Simulation summary

intermetallic Sr4NiAu (space group P4/mmm, No. 123); MACE-MPA-0 (machine-learned potential) (remark: without LO-TO splitting); maximum zone-center phonon frequency (no LO-TO splitting): 122 cm^-1
intermetallic AgPdIn2Bi2 (space group F222, No. 22); r2SCAN (remark: without LO-TO splitting); maximum zone-center phonon frequency (no LO-TO splitting): 145 cm^-1
CdPdAu6 (space group I4/mmm), at 6 GPa; PBEsol (remark: without LO-TO splitting); maximum zone-center phonon frequency (no LO-TO splitting): 179 cm^-1
Al4BAs3P2 (space group R3m); PET-OMat-S (machine-learned potential) (remark: without LO-TO splitting); maximum zone-center phonon frequency (no LO-TO splitting): 625 cm^-1
L12 TiPd3, -3% uniaxial strain parallel to [111]; MEAM (force field) (remark: without LO-TO splitting); maximum zone-center phonon frequency (no LO-TO splitting): 281 cm^-1
Zn5S3Te2 (space group C2, No. 5), ε = +3% along [010], all other strain components zero; HSE06 (remark: without LO-TO splitting); maximum zone-center phonon frequency (no LO-TO splitting): 291 cm^-1
Ti3S2Se4 (space group P3m1, No. 156), lattice fixed to that of Zr3S2Se4; r2SCAN+D3(BJ) (remark: without LO-TO splitting); maximum zone-center phonon frequency (no LO-TO splitting): 303 cm^-1
Hf3PtS7Te (space group R3m); PBEsol (remark: without LO-TO splitting); maximum zone-center phonon frequency (no LO-TO splitting): 342 cm^-1
D023 Pd3In, +1% uniaxial strain parallel to [001]; PET-OMat-S (machine-learned potential) (remark: without LO-TO splitting); maximum zone-center phonon frequency (no LO-TO splitting): 192 cm^-1
silver gallium aluminum oxide Ag2GaAlO4 (space group P-6m2, No. 187); r2SCAN (remark: without LO-TO splitting); maximum zone-center phonon frequency (no LO-TO splitting): 789 cm^-1
Hf2TiGeO8 (space group Cmm2, No. 35); r2SCAN (remark: without LO-TO splitting); maximum zone-center phonon frequency (no LO-TO splitting): 817 cm^-1
rhodium aluminum boride Rh2AlB2 (space group I4/mmm, No. 139); MACE-MPA-0 (machine-learned potential) (remark: without LO-TO splitting); maximum zone-center phonon frequency (no LO-TO splitting): 554 cm^-1
InAgSSe (space group R-3m, No. 166), lattice fixed to that of YAgSSe; MACE-MPA-0 (machine-learned potential) (remark: without LO-TO splitting); maximum zone-center phonon frequency (no LO-TO splitting): 210 cm^-1
intermetallic Zr2AgGa (space group Pmm2, No. 25); PET-MAD-S 1.6 (machine-learned potential) (remark: doubtful; without LO-TO splitting); maximum zone-center phonon frequency (no LO-TO splitting): 214 cm^-1
copper magnesium tin sulfide (Cu2MgSnS4) (space group I-42m, No. 121); PBEsol (remark: without LO-TO splitting); maximum zone-center phonon frequency (no LO-TO splitting): 364 cm^-1
gold(I) iodide (AuI) (space group C2/m, No. 12); rVV10 (remark: without LO-TO splitting); maximum zone-center phonon frequency (no LO-TO splitting): 165 cm^-1
KH2I (space group Pmmn); HSE06+D3 (remark: without LO-TO splitting); maximum zone-center phonon frequency (no LO-TO splitting): 4342 cm^-1
HfSnSe2Te2 (space group C2/m, No. 12), -1% (100) biaxial strain; rVV10 (remark: without LO-TO splitting); maximum zone-center phonon frequency (no LO-TO splitting): 184 cm^-1
intermetallic NbVPd2 (space group P4/mmm, No. 123), lattice fixed to that of TaNbPd2; r2SCAN (remark: without LO-TO splitting); maximum zone-center phonon frequency (no LO-TO splitting): 199 cm^-1
Sc2In2O (space group R-3m); MACE-MPA-0 (machine-learned potential) (remark: without LO-TO splitting); maximum zone-center phonon frequency (no LO-TO splitting): 313 cm^-1
intermetallic WNi3 (space group I4/mmm, No. 139), under 5 GPa pressure; r2SCAN (remark: without LO-TO splitting); maximum zone-center phonon frequency (no LO-TO splitting): 278 cm^-1
nitrous oxide (N2O) (space group Pnma, No. 62), under 2 GPa pressure; PET-OMAD-S+D3(BJ) (machine-learned potential) (remark: without LO-TO splitting); maximum zone-center phonon frequency (no LO-TO splitting): 2353 cm^-1
intermetallic CsRbHg2Bi2 (space group P4mm, No. 99); r2SCAN (remark: without LO-TO splitting); maximum zone-center phonon frequency (no LO-TO splitting): 84 cm^-1
manganese cobalt fluoride MnCoF6 (space group R-3, No. 148); r2SCAN (remark: not the ground state; without LO-TO splitting); maximum zone-center phonon frequency (no LO-TO splitting): 580 cm^-1